Computed values

## pristine Cu2O (111) facet, surface Cu atom (bonded to H and O; 1.1 Å below the adsorbate-free surface's top heavy atom; one of 3 alike) beside reacted trisilylamine (split into H8NSi3 (on Cu and O) and H (on Cu)), adsorbate coverage of 0.81 per nm²
r2SCAN ΔSCF on r2SCAN+rVV10 geometries results
remark: its lab check passed, but had no case like this; another termination may be more stable; the surface is metastable, as it has a lower form; other products may be lower; less sure for a transition metal in a compound
core-level Cu 2p3/2 binding-energy shift (relative to the substrate's own line): 0.63 eV
initial-state part of the Cu 2p3/2 shift (relative to the substrate's own line): 0.48 eV
final-state (screening) part of the Cu 2p3/2 shift (relative to the substrate's own line): 0.15 eV